{"compound": "TiMnF6", "space_group": "R-3, #148", "method": "MACE-MPA-0 (machine-learned potential)", "cell volume per atom [Å^3/atom]": 16.2}
{"compound": "CoBaSeSO8", "space_group": "Cm, #8", "system": "up-up-down magnetic order", "method": "LDA", "largest atomic spin magnetic moment [Bohr magnetons]": 2.497}
{"compound": "Fe7Sc2", "space_group": "C2/m, #12", "method": "r2SCAN", "net spin moment [μ_B/atom]": 1.67}
{"compound": "Na2Bi2O2SSe", "space_group": "Cm", "method": "SevenNet-0 (machine-learned potential)", "highest zone-center phonon frequency of the computed cell [cm-1]": 449.2, "energy relative to the P4mm ordering [meV atom⁻¹]": 0.629}
{"compound": "Pb4Cs4I3Cl9", "space_group": "Pm, #6", "system": "(100) biaxial strain, ε = +3%", "method": "HSE06", "calculated lowest direct bandgap [eV]": 3.529, "hole conductivity effective mass (directional harmonic mean) [m0]": 1.821}
{"compound": "ordered SnS0.5Te1.5", "space_group": "P-3m1, #164", "method": "rev-vdW-DF2", "remark": "doubtful", "cell volume per atom [Å^3/atom]": 28.9}
{"compound": "BiLiBa", "space_group": "P63/mmc, #194", "system": "shear strain of +3.6% between the [0001] and [1-100] directions", "method": "HSE06", "average nearest-neighbor distance [Å]": 3.131, "shortest bond length from Li to its first coordination sphere [Å]": 2.881, "distance from Li to its farthest first-shell neighbor [Å]": 2.885}
{"compound": "PdNi12Ag3", "space_group": "P4/mmm", "method": "PBEsol", "lowest zone-centre optic mode frequency (negative when imaginary) [cm-1]": 73.14}
{"compound": "Li2Mg2Sr3As4", "space_group": "P-3m1, #164", "method": "LDA", "remark": "doubtful: it includes the strain energy of another functional's geometry", "formation energy per atom [eV/atom]": -1.04}
{"compound": "Al5AgCo4", "space_group": "P4/mmm, #123", "method": "r2SCAN", "calculated bandgap [eV]": 0.00}
{"compound": "Co2Fe2Cr3", "space_group": "Cm, #8", "method": "r2SCAN", "remark": "doubtful: it includes the strain energy of another functional's geometry", "formation energy per atom [eV/atom]": 0.25}
{"compound": "Au3InO6", "space_group": "P-1, #2", "method": "r2SCAN", "remark": "doubtful: two programs disagree under PBEsol", "formation energy per atom [eV/atom]": -0.63}
{"compound": "Ga4Al4P5As3", "space_group": "Pmm2", "system": "at 2 GPa", "method": "r2SCAN", "median photon energy of the optical transitions [eV]": 4.933}
{"compound": "Mo2AgLuO8", "space_group": "P-3m1, #164", "system": "pressure: 15 GPa", "method": "r2SCAN", "me* [m0]": 1.49}
{"compound": "Ir2Nb3Zr3", "space_group": "Pmm2, #25", "system": "shear strain of +3.38% between the [100] and [001] directions", "method": "HSE06", "calculated bandgap [eV]": 0.00}
{"compound": "Mn2Cd2SSe3", "space_group": "P1, #1", "method": "PET-OMat-S+D3(BJ) (machine-learned potential)", "cell volume per atom [Å^3/atom]": 25.6}
{"compound": "GeMo2C2Sn", "space_group": "I-4m2, #119", "method": "PET-MAD-S 1.6 (machine-learned potential)", "formation energy per atom [eV/atom]": 0.83}
{"compound": "Sr2Ge3Se8", "space_group": "C2/m, #12", "method": "PBEsol", "cell volume per atom [Å^3/atom]": 26.4}
{"compound": "CoIr4Zn", "space_group": "P4/mmm", "method": "PBEsol", "D_calc [g/cc]": 18.45, "average nearest-neighbor distance [Å]": 2.632, "lattice parameter a [Å]": 2.690, "unit-cell parameter c [Å]": 11.11, "avg. NN distance at the Ir site (12 neighbors) [Å]": 2.668}
{"compound": "L12 Pd3Ti", "system": "(111) biaxial strain, ε = -3%", "method": "HSEsol", "N(E) within ~0.2 eV of EF [states/eV per atom]": 0.266, "Fermi velocity averaged over the Fermi surface [10⁵ m/s]": 3.777}
{"compound": "K2CuAuCl6", "space_group": "I4/mmm", "method": "LDA", "remark": "doubtful: the result may owe much to the strain of another method's geometry", "calculated bandgap [eV]": 0.64}
{"compound": "Ga3BN3Sb", "space_group": "Cm, #8", "system": "pressure: 9 GPa", "method": "v2-sregTM", "calculated bandgap [eV]": 0.00}
{"compound": "GeC", "space_group": "P3m1", "method": "r2SCAN", "D_calc [g/cc]": 5.421, "average nearest-neighbor distance [Å]": 1.870, "lattice parameter a [Å]": 2.890, "unit-cell parameter c [Å]": 10.76, "average first-shell bond length around the Ge site [Å]": 1.935}
{"compound": "K4HClBr2", "space_group": "P2/m", "method": "r2SCAN-L", "cell volume per atom [Å^3/atom]": 31.3}